- amorphous SiO2 with 4.1 OH/nm², reaction O-[C3H9Si]* + HfCp(OMe)3 → O-Hf(C5H5)(OMe)2* + [C3H9Si]OMe (HfCp(OMe)3 = (cyclopentadienyl)trimethoxohafnium) at a full inhibitor layer of (dimethylamino)trimethylsilane (bound by SiMe3(NMe2) + H* → SiC3H9* + C2H7N; 2.8 per nm²), less one molecule per cell,, 1.45 nm² cell: r2SCAN+rVV10 (remark: an unconfirmed saddle; one patch of a glass that a learned potential made; the slab has a lower form) reacting Si-O distance at the transition state (shorter of two) 1.87 Å, reacting Si-O distance at the transition state (longer of two) 2.08 Å, reacting Hf-O distance at the transition state (shorter of two) 2.16 Å, reacting Hf-O distance at the transition state (longer of two) 2.39 Å
- the gas-phase reaction Se(NEt2)2 + NH3 → Se(NH2)(NEt2) + HNEt2: PBE0-D3(BJ) (remark: not checked against measurements) reaction enthalpy at 298 K 8.9 kJ/mol, reaction entropy at 298 K and 1 bar 36 J/(mol K)
- an O vacancy in amorphous In-Ga-Zn oxide (In:Ga:Zn = 1:3:6), 154-atom sample no. 7: DD-PBE0 + transition-state theory with r2SCAN prefactors (remark: a learned potential made the glass; not checked against measurements) log10 of the defect's diffusivity in cm²/s (at 100 °C, Fermi level at the conduction band minimum, with trapping at charge 0) -44.9, log10 of the defect's diffusivity in cm²/s (at 200 °C, Fermi level at the conduction band minimum, with trapping at charge 0) -35.8, log10 of the defect's diffusivity in cm²/s (at 300 °C, Fermi level at the conduction band minimum, with trapping at charge 0) -29.9, log10 of the defect's diffusivity in cm²/s (at 400 °C, Fermi level at the conduction band minimum, with trapping at charge 0) -25.7
- dissociation of adsorbed COH into adsorbed CO and H on Mo(321): harmonic transition-state theory on RPBE//rev-vdW-DF2 log10 of the forward rate constant in s⁻¹ (200 °C) 9.4, log10 of the forward rate constant in s⁻¹ (300 °C) 10.0, log10 of the forward rate constant in s⁻¹ (400 °C) 10.5, log10 of the backward rate constant in s⁻¹ (300 °C, per site at unit coverages) -2.4
- the gas-phase reaction AsMe3 + HF → AsMe2F + CH4: ωB97M(2)//PBE0-D3(BJ) (remark: not checked against measurements; the barrier from the reactants' complex may be much higher) activation enthalpy at 298 K (one step, from separated reactants) 203.4 kJ/mol
- F-43m 3C-SiC with P impurities filling 3.12% of the Si sites (N_P = 1.5×10²¹ cm⁻³), periodic array of neutral dopants, at the undoped r2SCAN lattice, no spin-orbit coupling: r²SCAN (remark: not checked against measurements) Fermi level above the conduction band edge 0.626 eV
- aluminum (Fm-3m, No. 225), Ga replacing Al at the coherent twin interface with (111) twin plane: r2SCAN (VASP) relaxation volume (far from the fault) 0.8 Å³
- amorphous Al2O3 with 7.2 OH/nm², reaction O-H* + SiH3Cl → O-SiH3* + HCl, 1.11 nm² cell: r2SCAN+rVV10 (remark: this method missed its lab check on barriers; a higher saddle may lie on the way; includes a surface proton's move; one patch of a glass that a learned potential made; other bonds change too; the saddle may be that of another motion; the slab has a lower form) activation barrier (from the adsorbed state) 0.63 eV
- Si-terminated CoSi2(111) with an adlayer of N(CH3)2, 1.12 nm² cell: optB88-vdW//rev-vdW-DF2 (remark: not checked against measurements; the surface itself rearranges; the thin slab's top layer has slid) mean formation energy per adsorbate (6.3 per nm², against CH4(g), NH3(g) and H2(g)) 1.81 eV
- adsorbate-free Ru (0001) facet, Si atom (bonded to N and 3 C) of intact adsorbed trimethyl(pyrrolidino)silane, coverage 0.99 per nm²: r2SCAN ΔSCF on r2SCAN+rVV10 geometries (remark: not checked against measurements) initial-state part of the Si 2p3/2 shift (relative to Si bonded to N and 3 C in gaseous SiMe3(NC4H8), after adding the adsorbate-free surface's work function) 2.27 eV
- NbIr (P4/mmm), r2SCAN structure: r2SCAN + Boltzmann transport with a constant relaxation time (remark: this method missed its lab check on Hall coefficients for a constant mean free path; the lattice has imaginary phonons at 295 K in one or more functionals) ordinary weak-field Hall coefficient at 295 K (negative if electron-like) (field along a) 1.51 ×10⁻¹⁰ m³/C, ordinary weak-field Hall coefficient at 295 K (negative if electron-like) (field along c) 0.985 ×10⁻¹⁰ m³/C, ordinary weak-field Hall coefficient at 295 K (negative if electron-like) (averaged over directions) 1.34 ×10⁻¹⁰ m³/C
- NiHfSi (Pnma, No. 62), r2SCAN structure, axes b < a < c: LAK + Boltzmann transport with a constant relaxation time (remark: the same calculation in r2SCAN missed its lab check on Hall coefficients for a constant mean free path; a component's sign depends on the scattering that is assumed) ordinary weak-field Hall coefficient at 295 K (negative if electron-like) (field along a) -178 ×10⁻¹⁰ m³/C, ordinary weak-field Hall coefficient at 295 K (negative if electron-like) (field along b) 35.2 ×10⁻¹⁰ m³/C, ordinary weak-field Hall coefficient at 295 K (negative if electron-like) (field along c) 86.4 ×10⁻¹⁰ m³/C, ordinary weak-field Hall coefficient at 295 K (negative if electron-like) (averaged over directions) -18.8 ×10⁻¹⁰ m³/C
- C6H6 on Ir(211): rev-vdW-DF2 (remark: this method missed its lab check) adsorption energy (negative if bound) -2.67 eV, formation energy (against CH4(g) and H2(g)) 3.69 eV
- nickel monoaluminide (Pm-3m, No. 221), interstitial bromine (Br_i), most stable site, Br next to 4 Ni and 4 Al: r²SCAN vibrational energy ħω of Br in the fixed host (lowest of three modes) 26 meV, vibrational energy ħω of Br in the fixed host (middle of three modes) 27 meV, vibrational energy ħω of Br in the fixed host (highest of three modes) 35 meV
- amorphous HfO2 with 6.7 OH/nm², tetrakis(ethylmethylamido)hafnium adsorbed on a full inhibitor layer of acetylacetone (enol) (bound by Hacac + OH* → C5H7O2* + H2O; 3.3 per nm²), less one molecule per cell,, 1.19 nm² cell: rev-vdW-DF2//r2SCAN+rVV10 (remark: not checked against measurements; crowded by its periodic images; one patch of a glass that a learned potential made) molecular adsorption energy (negative if bound) -0.80 eV
- atomic Cl adsorbed on hydroxylated bixbyite Y2O3(111), with 3.1 bridging OH per nm², coverage 0.52 per nm²: rev-vdW-DF2//r2SCAN+rVV10 (remark: not checked against measurements; the gap nearly closes, so it's sensitive to the cell and method) adsorption energy (negative if bound) -2.36 eV, adsorption energy (against half a free Cl2 molecule) -0.95 eV